Computed values

1. the reaction Ru(tmm)(CO)3* + O* → Ru(CO)3* + CH2C(CH2)CH2O* on Ru(10-15) precovered with 8.9 O per nm², 1.69 nm² cell, tmm: trimethylenemethane: rev-vdW-DF2 (remark: the layer has a lower arrangement that the search missed; the barrier may be far too high, as the path may not begin at the reactant's lowest pose; the layer rearranges into a higher form than its reference, and a lower one may exist; the search may have missed a lower arrangement of the layer; the barrier may be too low, as DFT didn't follow the whole path; DFT didn't follow the whole path) Ru-C bond length in the transition state (breaking bond) 2.25 Å, carbon-oxygen distance in the activated complex (bond being formed) 2.07 Å, imaginary frequency of the transition state (magnitude, rigid slab) 373 1/cm, net Bader charge on the adsorbate in the activated complex -0.97 e, zero-point vibrational energy correction to the forward reaction barrier -0.08 eV